Calculated properties

Q: What does r2SCAN give for the (001) surface of Y3PSb2 (I4/mmm) (8.9 Å film)?
A: The theoretical E_gap is 0.00 eV.